DFT results

Crystal  Case  Theory  Length of the reacting Ru–O bond in the first reactant [Å]  MBO(Ru–O) for the reacting bond in the first reactant  First reactant's Hirshfeld charge on ruthenium [e]  B–H bond length (reacting bond, second reactant) [Å]  B-H Mayer BO (reacting bond, reactant 2)  Boron partial charge in reactant 2 (Hirshfeld scheme) [e]
the gas-phase ligand exchange Ru(acac)2(CO)2 + BH3 → RuH(acac)(CO)2 + BH2OC(CH3)(CHC(CH3)(O))  acac: acetylacetonate  ωB97X-D3(BJ)  2.05  0.96  0.45  1.20  0.98  0.18